Compound	Case	Functional	Average length of the bonds undergoing the stretching vibration [Å]
α-cristobalite SiO2(101) with 4.9 single silanols per nm²	band of the O-H stretch of OH bonded to Hf (the highest in wavenumber of 3 such; one mode per cell) at the reacting site before the step Hf-O-H* + ZnEt2 → Hf-O-ZnEt* + C2H6 (earlier: HfCl4 binds at O-H and loses Cl as HCl, then H2O replaces the grafted group's Cl with OH, releasing HCl (three times)), 1.6 nm² cell	DFT-PBEsol	0.964